Computed values

r2SCAN+SOC gives the neutral Ag(In) defect (site 1 of 2) in orthorhombic Au12AgIn3 (Amm2) (pure-element reservoirs, 32-atom supercell) (remark: doubtful: it includes the strain energy of another functional's geometry) a formation enthalpy of 0.41 eV.

DFT-PBEsol gives the neutral Va(V) defect (site 2 of 7) in orthorhombic V13Pd3 (Amm2) (32-atom supercell, V-rich conditions) a formation enthalpy of 2.30 eV.